Computed values

With r2SCAN ΔSCF on r2SCAN+rVV10 geometries, we obtain for a surface Cu atom (bonded to H and 9 Cu; 0.1 Å above the adsorbate-free surface's top heavy atom; one of 3 alike) beside the adsorbed product of the step aniline → NHPh* + H* (aniline dissociates at a bond to H) on bare Cu(111) (coverage 1.14 per nm²) (remark: its lab check passed, but had no case like this; the product may have lower forms) a Cu 2p3/2 BE (vs. E_F, one-point calibration to experiment) of 932.71 eV, a Cu 2p3/2 BE shift from the substrate signal of -0.09 eV, a Cu 2p3/2 CLS in the initial-state approximation, relative to the substrate peak of -0.12 eV and a final-state contribution to the Cu 2p3/2 core-level shift relative to the substrate peak of 0.03 eV.